rev-vdW-DF2 gives the reaction Ni(iPr-amd)2* → Ni(iPr-amd)* + iPr-amd* on Al/Ni-terminated NiAl(110) precovered with 3.0 C2H5 per nm² (1.64 nm² cell, iPr-amd: N,N'-diisopropylacetamidinate) (remark: this method missed its lab check on clean surfaces' barriers; the surface itself rearranges; DFT didn't follow the whole path) an intrinsic activation energy of the surface step, from the adsorbed reactant of 0.42 eV.
r2SCAN+rVV10//rev-vdW-DF2 gives the reaction Ru(dmbd)(CO)3* → Ru(CH3C(CH2)C(CH2)CH2)(CO)3* + H* on Al-terminated RuAl(100) precovered with 1.2 dmbd per nm² (1.61 nm² cell, dmbd: 2,3-dimethylbutadiene) (remark: the same calculation in rev-vdW-DF2 missed its lab check on clean surfaces' barriers; the barrier may be far too high, as the path may not begin at the reactant's lowest pose) an intrinsic activation energy of the surface step, from the adsorbed reactant of 1.70 eV.
r2SCAN+rVV10//rev-vdW-DF2 gives the Al(CH3)3* → Al(CH3)2* + CH3* step on a mixed Al/Rh-terminated RhAl(110) slab carrying 11.9 co-adsorbed F per nm² (1.01 nm² cell) (remark: the same calculation in rev-vdW-DF2 missed its lab check on clean surfaces' barriers; the surface itself rearranges; the layer rearranges into a lower form than its reference; an adsorbed state may be short-lived; it may split as it lands; the layer has a lower arrangement that the search missed; the saddle has no imaginary mode on a rigid slab; counts from the reactant's rearranged layer; may include a further rebuilding of the surface) an intrinsic activation energy of the surface step, from the adsorbed reactant of 0.13 eV.
RPBE//rev-vdW-DF2 gives CH3CHCH* → CH3CCH* + H* over the clean Al-terminated D023-ZrAl3(110) surface an intrinsic activation energy of the surface step, from the adsorbed reactant of 1.34 eV.
optB88-vdW//rev-vdW-DF2 gives the surface dissociation step CH3CH2CH3* + * → CH3CH2CH2* + H* on Co/Si-terminated CoSi2(110) (remark: the same calculation in rev-vdW-DF2 missed its lab check) an intrinsic activation energy of the surface step, from the adsorbed reactant of 1.05 eV and a transition-state energy referenced to the vapor-phase reactant of 0.60 eV.
optB88-vdW//rev-vdW-DF2 predicts that Ti(CH3)2* dissociation to Ti(CH2)(CH3)* and H* on C54-phase TiSi2(131) with mixed Si/Ti termination (indexed with a < b < c) (remark: the same calculation in rev-vdW-DF2 missed its lab check; the barrier may be too low, as DFT didn't follow the whole path) has an intrinsic activation energy of the surface step, from the adsorbed reactant of 1.04 eV.
rev-vdW-DF2 gives the reaction Ir(MeCp)(cod)* → Ir(cyclo[C(CH2)CHCHCHCH])(cod)* + H* on Ir(211) precovered with 7.7 NH per nm² (1.82 nm² cell, cod: 1,5-cyclooctadiene) (remark: this method missed its lab check on clean surfaces' barriers) an intrinsic activation energy of the surface step, from the adsorbed reactant of 1.46 eV and a transition-state energy referenced to the vapor-phase reactant of 0.46 eV.
r2SCAN+rVV10//rev-vdW-DF2 gives the reaction Ru(C2H5)Cp(CO)2* → Ru(C2H5)(CO)2* + (Cp)* on Ru(0001) precovered with 1.9 (Cp) per nm² (1.59 nm² cell) (remark: the same calculation in rev-vdW-DF2 missed its lab check on clean surfaces' barriers; DFT didn't follow the whole path) an intrinsic activation energy of the surface step, from the adsorbed reactant of 0.86 eV and a transition-state energy referenced to the vapor-phase reactant of -2.44 eV.
optB88-vdW//rev-vdW-DF2 predicts that the reaction H2O2* → 2 OH* on Rh(111) precovered with 6.0 Cl per nm² (1.01 nm² cell) (remark: the same calculation in rev-vdW-DF2 missed its lab check on clean surfaces' barriers; an adsorbed state may be short-lived; the saddle has no imaginary mode on a rigid slab; the saddle is mainly another motion than the bond's breaking) has an intrinsic activation energy of the surface step, from the adsorbed reactant of 0.08 eV.
r2SCAN+rVV10//rev-vdW-DF2 predicts that the reaction Al(EtCp)I2* → Al(EtCp)I* + I* on Al/Ir-terminated IrAl(110) (remark: the same calculation in rev-vdW-DF2 missed its lab check; an adsorbate's ring lies on the surface, and has nearly left its metal; DFT didn't follow the whole path) has an intrinsic activation energy of the surface step, from the adsorbed reactant of 0.01 eV.
optB88-vdW//rev-vdW-DF2 predicts that the reaction hfac* → CF2C(O)CHC(CF3)O* + F* on Al/Cu-terminated θ-CuAl2(101) (hfac: hexafluoroacetylacetonate) (remark: the same calculation in rev-vdW-DF2 missed its lab check; the surface itself rearranges) has an intrinsic activation energy of the surface step, from the adsorbed reactant of 0.21 eV.
rev-vdW-DF2 predicts that Pt–ring bond cleavage in adsorbed Pt(cyclo[CH2CH2CHCHCH2CHCHCH]) on Pt(111), giving Pt* and cyclo[CH2CH2CHCHCH2CHCHCH]* (remark: this method missed its lab check; the saddle has no imaginary mode on a rigid slab; the barrier may be too low, as DFT didn't follow the whole path; the barrier may be far too high, as the path may not begin at the reactant's lowest pose; DFT didn't follow the whole path) has an intrinsic activation energy of the surface step, from the adsorbed reactant of 1.34 eV.
rev-vdW-DF2 gives cleavage of one Mo–N(CH3)2 bond in adsorbed Mo((CH3)3CN)2(N(CH3)2)2 to give Mo((CH3)3CN)2(N(CH3)2)* + N(CH3)2* on the Mo(321) slab precovered by 9.0 NH species per nm² (1.67 nm² cell) (remark: this method missed its lab check on clean surfaces' barriers; the layer rearranges into a higher form than its reference, and a lower one may exist; it may split as it lands; the search may have missed a lower arrangement of the layer) an intrinsic activation energy of the surface step, from the adsorbed reactant of 0.33 eV.
RPBE//rev-vdW-DF2 gives decomposition of Si3H8* to SiH3SiH2* + SiH3* on t-WSi2(112) with Si termination and a precoverage of 14.5 F/nm² (1.24 nm² cell) (remark: the surface itself rearranges; the layer rearranges into a lower form than its reference; the layer has a lower arrangement that the search missed; counts from the reactant's rearranged layer; may include a further rebuilding of the surface; a lower path may have been missed; only an estimate, as no saddle converged; the reactant is unbound in this method, so this means little) an intrinsic activation energy of the surface step, from the adsorbed reactant of 3.67 eV.
rev-vdW-DF2 predicts that the step Hf(N(CH3)2)3(NH3)* -> Hf(N(CH3)2)3* + NH3* on the Hf/N-terminated HfN(100) slab (remark: this method missed its lab check; the barrier may be too low, as DFT didn't follow the whole path) has an intrinsic activation energy of the surface step, from the adsorbed reactant of 0.86 eV.
rev-vdW-DF2 predicts that CoCl2* → CoCl* + Cl* on Co/Si-terminated CoSi(100) with 8.5 Cl per nm² already adsorbed (1.17 nm² cell) (remark: this method missed its lab check on clean surfaces' barriers; the surface itself rearranges; the layer rearranges into a higher form than its reference, and a lower one may exist; an adsorbed state may be short-lived; the barrier may be too high, as the path starts above the reactants' lowest state; only an estimate, as no saddle converged) has an intrinsic activation energy of the surface step, from the adsorbed reactant of 0.97 eV.